DFT results

At the MVS level, tetragonal Al4GaN4As in I-4m2 (+1.5% uniaxial deformation along [001]) shows a refractive index at 193 nm of 3.093 and a k (193 nm) of 1.669. According to DFT (PBEsol), rhombohedral intermetallic Au6Al in R-3 (pressurized to 20 GPa) (remark: doubtful: two programs disagree under PBEsol) has a refractive index at 193 nm of 1.530. At the r2SCAN meta-GGA level, tetragonal CaRhO (calcium rhodium oxide) in P42/mmc (lattice fixed to that of CaRhN) shows a refractive index at 193 nm of 1.570 and a k (193 nm) of 1.031. At the DFT (PBEsol) level, orthorhombic intermetallic NiAu2 in Cmcm (remark: doubtful: two programs disagree under PBEsol) shows a refractive index at 193 nm of 1.555. According to DFT (PBEsol), InPbGaF6 in P312 (remark: doubtful: two programs disagree under PBEsol) has a refractive index at 193 nm of 1.720. According to DFT (PBEsol), monoclinic SnCd3S4 (tin cadmium sulfide) in Pm has a refractive index at 193 nm of 1.889, a k (193 nm) of 1.943 and a polarization-averaged long-wavelength refractive index of 2.730. At the DFT (PBEsol) level, tetragonal intermetallic Ca2Au10AlGa in P-4m2 (remark: doubtful) shows a refractive index at 193 nm of 1.418. At the TASK level, tetragonal ordered Ga0.8Al0.2P in I-4m2 (pressurized to 4.5 GPa) (remark: doubtful) shows a refractive index at 193 nm of 2.300.